Computed values

formula & system & theory & remark & result \\
\hline
a-SiOC (9 at.% C, H-free, Si$_{42}$C$_{10}$O$_{64}$ supercell) & reaction Si-O + CH3OH → Si-OCH3 + H-O of one molecule with one Si-O bond, attack at the Si of one SiO4 unit, 1.63 Å bond taken as typical, leaving O shared by 2 Si with a bridging angle of 134° & r2SCAN+rVV10 & the glass is a bond-switching model & zero-point energy correction to the pre-reaction complex energy (relative to the free gas and the empty glass) 0.06 eV; ΔZPE‡ relative to the separated gas molecule and glass host -0.01 eV; ZPE correction to ΔE$_{rxn}$ (relative to the separated gas molecule and glass) 0.10 eV \\
InGaZnO$_{4}$ glass & reaction Zn-O + H2 → Zn-H + H-O of one molecule with one Zn-O bond, at a representative 2.05 Å Zn–O bond, with the attacked Zn coordinated by 5 O, and the leaving O by 2 In and 2 Zn at 94°, 101° and 118° to that bond & r2SCAN+rVV10 & a learned potential made the glass & zero-point energy correction to the pre-reaction complex energy (relative to the free gas and the empty glass) 0.19 eV \\